DFT results

1. TlGaO4H2 (No. 11), (100) surface plane: r2SCAN+rVV10 semilocal ionisation energy 7.41 eV, semilocal electron affinity 5.76 eV